{"compound": "O vacancy defect near the interface of an amorphous SiO2 film with a β-Ga2O3(010) substrate", "system": "layer: amorphous SiO2, distance from interface 1: 4.3 Å, bonded atoms: 2 Si", "method": "HSE06 hybrid DFT", "remark": "one site in one model; a metastable level; this method missed its lab check", "Fermi-level position of the +1/0 charge-state crossover above the β-Ga2O3 VBM [eV]": 1.27, "transition level below conduction band of β-Ga2O3 (+1/0) [eV]": 2.92, "(+1/0) charge transition level above the VBM of amorphous SiO2 [eV]": 1.63, "depth of the (+1/0) defect level below the conduction band edge of amorphous SiO2 [eV]": 5.85}
{"compound": "V_O near the Al2O3/InP(001) interface (In-terminated InP)", "system": "5.8 Å into the amorphous Al2O3 from interface 1, the upper cation-terminated (001) face of InP against Al2O3, at a site bonded to 3 Al", "method": "r2SCAN meta-GGA", "remark": "one site in one model; a nearby site is lower; a lower state of another sort isn't counted; not converged with the cell's size; a lower structure may be missing; the same calculation in HSE06 missed its lab check", "disproportionation energy U_eff for 2 D^q → D^(q+1) + D^(q−1), q = +1 [eV]": -0.21}
{"compound": "chemisorbed N on stepped Mo(321)", "system": "least tightly bound of 6 adsorbed N per cell (10.8 per nm²), on its energetically most favorable site, with the others kept on the surface", "method": "rev-vdW-DF2", "signed vertical distance of N above the clean slab's top atoms [Å]": -0.99, "nearest N–Mo separation [Å]": 1.96, "distance between N and its nearest N neighbour in the adsorbed layer [Å]": 2.77, "Bader effective charge of N [e]": -1.34}
{"compound": "LaCl3(10-10)", "system": "ligand transfer Cl* + Hhfac → hfac* + HCl, which hands hfac to a top La atom (originally bonded to 8 Cl), 1.96 nm² cell", "method": "transition-state theory on ωB97M-V//r2SCAN+rVV10", "remark": "r2SCAN+rVV10 missed its lab check on barriers; the products lie above the transition state", "base-10 logarithm of the forward rate per unoccupied site in s⁻¹, from the gas at 1 Torr, 150 °C": 4.5, "base-10 logarithm of the forward rate per unoccupied site in s⁻¹, from the gas at 1 Torr, 250 °C": 3.6, "base-10 logarithm of the forward rate per unoccupied site in s⁻¹, from the gas at 1 Torr, 350 °C": 3.1, "base-10 logarithm of the forward rate constant in s⁻¹ at 150 °C, with the adsorbed state as the initial state": 5.6, "base-10 logarithm of the forward rate constant in s⁻¹ at 250 °C, with the adsorbed state as the initial state": 7.0, "base-10 logarithm of the forward rate constant in s⁻¹ at 350 °C, with the adsorbed state as the initial state": 8.0}
{"compound": "tetragonal TiTaN2", "space_group": "I41/amd, tetragonal", "system": "Ag replacing Ti, ordered phase of the alloy", "method": "RPBE on r2SCAN geometries", "remark": "not checked against measurements", "heat of solution of silver (references: bulk Ag and bulk Ti) [eV]": 5.39}
{"compound": "m-hafnium dioxide", "system": "defect pair of Nb replacing Hf and Si replacing Hf, charge 0, spin 1/2, about C1 symmetry, nucleus: Nb with 7 O at 2.01 to 2.27 Å, part of the defect and with the most spin", "method": "DD-PBE0 on HSE06 geometries", "remark": "transition-metal guests' couplings missed their lab check; much of the isotropic part may be the PAW potential's error; the PAW potential put a test molecule's isotropic part far off; the orbital term is left out, and may be large", "⁹³Nb Fermi contact hyperfine coupling a_iso [MHz]": -246}
{"compound": "F–Si(100)(2×1) with one Si–F bond per dimer atom", "system": "Al atom (bonded to 3 C, and to F of the surface) of intact adsorbed AlEt3, adsorbed at an areal density of 0.85/nm²", "method": "PBEsol ΔSCF on r2SCAN+rVV10 geometries", "remark": "its lab check passed, but had no case like this; its calibration, in a metal, may not carry over; at best metastable, as a reacted form is lower", "Al 2p3/2 BE (vs. E_vac of the adsorbate-free surface, one-point calibration to experiment) [eV]": 77.71}
{"compound": "lone V ad-atom on W(110)", "method": "DFT (PBEsol)", "remark": "the same calculation in r2SCAN+rVV10 missed its lab check on barriers; functionals disagree on its spin", "surface migration energy by the hopping mechanism, easiest direction [eV]": 0.597}